CoRu₃Sc₄ (I4/mmm, no. 139)
functional: r2SCAN meta-GGA
formation energy: -0.50 eV per atom

LaSbS3 (Pnma)
functional: r2SCAN+rVV10
formation energy: -1.40 eV per atom

cubic germanium(II) telluride (Fm3̄m, no. 225)
functional: vdW-DF3-opt2
formation energy: -0.09 eV per atom
measured: GeTe (R3m): formation enthalpy = -33.5 kJ/mol, or -0.174 eV/atom

C₃₀Hf₃₆N (C2/m, no. 12), non-spin-polarized
functional: r2SCAN meta-GGA
formation energy: -1.08 eV per atom

double perovskite La₂MnO₆Ti
functional: r2SCAN+U
formation energy: -3.39 eV per atom

Ag₂Se₄SiSr (I4̄2m, no. 121)
functional: HSE06 hybrid DFT
formation energy: -0.87 eV per atom

Li3Sb (Fm-3m), no spin
functional: r2SCAN+rVV10
formation energy: -0.72 eV per atom

MoO₇Y₃ (C222₁, no. 20)
functional: r2SCAN+U
formation energy: -3.39 eV per atom